* Co5NiSe8 (space group I-4m2), neutral antisite Ni on the Se sublattice (Ni_{Se}) (next to 4 Co), 28-atom cell, from the pure elements: N12 (remark: doubtful: it includes the strain energy of another functional's geometry) energy of formation 3.14 eV
* Ti2PtAl3 (space group P63/mmc), (10-10) surface, 8.9 Å film: HSE06 (remark: doubtful) workfunction 3.95 eV
* MgLa3Ce3Sn (space group P-4m2): PET-OMat-S (machine-learned potential) V/N 30.5 Å^3/atom
* WMo2Ru3 (space group P-6m2), (11-20) surface, 6.9 Å film: PET-OMat-S (machine-learned potential) surface energy per unit area 2.62 J/m²
* CuPd6AuSn4 (space group P-3m1), (10-10) surface, 11.7 Å film: r2SCAN workfunction 4.63 eV
* SrMgCu2Ga2 (space group P-3m1), (11-20) surface, 6.4 Å film: r2SCAN electronic density of states near the Fermi level (within about 0.2 eV) 0.530 states/eV per atom
* ZrTa2N4 (space group Cmcm): rev-vdW-DF2 electronic density of states near the Fermi level (within about 0.4 eV) 0.383 states/eV per atom
* Fe13Ir3 (space group P4/mmm), neutral Fe vacancy (site 2 of 4), 32-atom cell: r2SCAN+rVV10 electronic density of states near the Fermi level (within about 0.4 eV) 0.542 states/eV per atom, near-EF spin polarization -35.31 %, net spin magnetisation per cell 75.94 μ_B, max. atomic spin moment ms 3.120 μ_B
* CrP2, film, in (100) orientation,, about 7 Å thick: LDA electronic density of states near the Fermi level (within about 0.2 eV) 0.575 states/eV per atom
* Sc4BiSb2 (space group I-42d): r2SCAN electronic density of states near the Fermi level (within about 0.4 eV) 0.961 states/eV per atom
* Te (space group P3121), substitutional Cu atom (Cu_{Te}), 1 in 27: PBEsol calculated electronic gap between occupied and empty levels 0.000 eV
* TaSiTe (space group P4/nmm), neutral vacant Si site (Va_{Si}), 24-atom cell, from the pure elements: LDA (remark: doubtful: it includes the strain energy of another functional's geometry) energy of formation 3.19 eV
* Ir2Sn3 (space group C2/c), (110) surface, 10.3 Å film: PBEsol electronic density of states near the Fermi level (within about 0.2 eV) 0.536 states/eV per atom
* K2SnBr4 (space group C2/m), (001) surface, 15.7 Å film: PBEsol E_vac − E_VBM 5.13 eV
* SbTeBr (space group C2/m), P-for-Te substitution (P_{Te}), 1 in 12: HSE06+D3(BJ) calculated largest energy gap near the Fermi level 1.117 eV, calculated electronic gap between occupied and empty levels 0.000 eV
* Mg3VRh4 (space group P4/mmm), (110) surface, 6.5 Å film: PBEsol electronic density of states near the Fermi level (within about 0.2 eV) 0.841 states/eV per atom, max. atomic spin moment ms 0.000 μ_B
* Heusler TaRu2Al (space group Fm-3m): HSE06 calculated Eg 0.41 eV
* 6R-TaSe2 (space group R3m), Pb substituting for Ta (site 2 of 2), 1 in 8: rMS-RPBEl (remark: doubtful: it includes the strain energy of another functional's geometry) substitutional energy 3.74 eV
* CaCuAs (space group P31m), Co-for-Cu substitution (Co_{Cu}), 1 in 9: mBEEF net spin magnetisation per cell 2 μ_B, max. atomic spin moment ms 1.803 μ_B
* V2NbGa2 (space group P4/mbm): PBEsol V/N 14.6 Å^3/atom
* ScRh3B4 (space group P63/m), neutral vacant B site (Va_{B}) (8-fold site), 32-atom cell, from the pure elements: PBEsol energy of formation 1.82 eV
* FeNi6Ge (space group P4/mmm), neutral vacant Ni site (Va_{Ni}) (next to 4 Fe and 8 Ni), 32-atom cell, from the pure elements: r2SCAN+rVV10 energy of formation 2.07 eV
* Ru4Pt (space group P63/mmc), (10-10) surface, 4.7 Å film: r2SCAN+rVV10+SOC (remark: doubtful: it includes the strain energy of another functional's geometry) surface energy per unit area 3.01 J/m²
* Na3NbS2Se2 (space group Fmm2), neutral Nb-on-Na antisite (14-fold site), 32-atom cell: HSE06 calculated largest energy gap near the Fermi level 0.948 eV, calculated electronic gap between occupied and empty levels 0.913 eV, net spin magnetisation per cell 2 μ_B, max. atomic spin moment ms 1.067 μ_B